| Crystal | Symmetry | Case | Method | Remark | Result |
|---|---|---|---|---|---|
| amorphous phase of In-Ga-Zn-O with 4:1:1 cation stoichiometry | - | In atom (bonded to 6 O and 1 H; to 6 O without the defect; 2.05 Å from the defect) at interstitial H (charge -1; as H on metal; nearest metals In at 1.7 Å, In at 2.1 Å, In at 3.1 Å, Ga at 3.2 Å and Ga at 3.4 Å) | LAK on r2SCAN geometries | such values missed their lab check, which had only other elements; a learned potential made the glass; usually not the lowest form at this charge | ¹¹⁵In C_Q -193 MHz |
| gas-phase dissociative ionization e⁻ + Mo(NtBu)H → MoH + NtBu⁺ (rearranged) + 2 e⁻ | - | - | r2SCAN-D4//ωB97X-D3(BJ) | not checked against measurements | thermodynamic threshold (T = 0 K) 9.84 eV |
| CHCHC on N/Ti-terminated TiN(100) | - | - | rev-vdW-DF2 | - | q$_{Bader}$(ads) -0.65 e; Δφ on adsorption at 1.07 nm² per adsorbate 0.44 eV; maximum harmonic vibrational wavenumber of the adsorbate 3000 cm⁻¹ |
| single Na atom on free-standing ML 1H-NbS$_2$ with one empty S column | - | - | rev-vdW-DF2 | the same calculation in r2SCAN+rVV10 missed its lab check; a lower state that displaces an atom of the sheet isn't counted | E$_{bind}$ at the most favourable binding site, free-atom reference, positive when bound 2.75 eV; energy change on moving one Na atom from the bulk to its most stable site -1.73 eV; most favorable site energy, adatom on the perfect sheet as reference 0.44 eV |
| wolfram | Im$\bar{3}$m | substitutional Nb (W site) at the 1/2⟨111⟩ dislocation of screw character, b = 1/2⟨111⟩, ξ ∥ ⟨111⟩, defect repeated periodically every 8.2 Å along the line | PBEsol | - | nearest-neighbor distance of Nb at the dislocation core 2.68 Å; net charge of Nb at the dislocation core from Löwdin population analysis 0.08 e; distance of the lowest-energy site from the dislocation core centre 3.0 Å; ΔV/V (Voronoi) of its most favorable site in the clean core 1.4 % |
| W(CO)$_6$ adsorbed on a β-Si$_3$N$_4$(0001) surface terminated with 6.0 OH nm⁻² and 6.0 NH nm⁻² | - | molecularly adsorbed at 0.67 per nm² | rev-vdW-DF2//r2SCAN+rVV10 | not checked against measurements; the surface is metastable, as it has a lower form | adsorption energy (negative if bound) -0.50 eV |
| alpha-quartz silicon(IV) oxide | - | interstitial carbon | r2SCAN with HSE06 band edges | a lower state may be missing; the host's gap may be too narrow | (2+/0) thermodynamic transition level above the valence band edge 2.76 eV; (2+/0) thermodynamic transition level below the conduction band edge 5.04 eV; acceptor ionization energy (0/-) 5.47 eV; (0/-) thermodynamic transition level below the conduction band edge 2.33 eV; (-/2-) thermodynamic transition level above the valence band edge 6.93 eV; (-/2-) thermodynamic transition level below the conduction band edge 0.86 eV |
| an isolated pair of neutral Te and Re atoms | - | lowest electronic state found, positive if the Re end is positive | scalar-relativistic r2SCAN | - | dipole moment at R = 1.5 Å -0.21 D; dipole moment at R = 1.6 Å 0.05 D; dipole moment at R = 1.8 Å 0.26 D; dipole moment at R = 2 Å 1.96 D; dipole moment at R = 2.2 Å 2.62 D; dipole moment at R = 2.4 Å 3.29 D |
| zinc-blende GeSi | F$\bar{4}$3m | lead on the germanium site, ordered approximant, 1×10²⁶ neutral defects/m³ | r2SCAN + T-matrix and Boltzmann transport | this method missed its lab check; the real, disordered material conducts heat much less well | average phonon-defect relaxation rate 1/τ at 0.5 THz, force-constant change only 0.0015 ns⁻¹; average phonon-defect relaxation rate 1/τ at 1 THz, force-constant change only 0.024 ns⁻¹; average phonon-defect relaxation rate 1/τ at 1.5 THz, force-constant change only 0.15 ns⁻¹; average phonon-defect relaxation rate 1/τ at 2 THz, force-constant change only 0.98 ns⁻¹; average phonon-defect relaxation rate 1/τ at 3 THz, force-constant change only 40 ns⁻¹; average phonon-defect relaxation rate 1/τ at 4 THz, force-constant change only 22 ns⁻¹ |
| Y-doped m-HfO$_2$ (P21/c), 6.25 cat% Y, with 1.56% compensating O vacancies | - | +3% biaxial strain relative to the polar phase's (001) plane, lowest-energy orientation for this phase, one Hf$_{30}$Y$_2$O$_{63}$ SQS cell | r2SCAN+rVV10 | - | average Bader charge of Y 2.23 e; average Bader charge of Hf 2.72 e; average Bader charge of O -1.37 e |
| diamond cubic Si | Fd-3m | Bi on Si's site next to interstitial N, charge +2, Cs symmetry, local vibrational mode: the 3rd highest of 3, mostly of atoms other than the defect's N | r2SCAN | - | ν$_{harm}$(¹⁵N) − ν$_{harm}$(¹⁴N) for isotopic substitution of the defect N -0.5 cm⁻¹ |
| MoH2Cp2 adsorbed on Mo(321) | - | - | r2SCAN+rVV10//rev-vdW-DF2 | the same calculation in rev-vdW-DF2 missed its lab check on binding energies | harmonic Gibbs free energy of adsorption at 10 Pa and 200 °C -3.89 eV; harmonic Gibbs free energy of adsorption at 10 Pa and 300 °C -3.62 eV; harmonic Gibbs free energy of adsorption at 10 Pa and 400 °C -3.35 eV |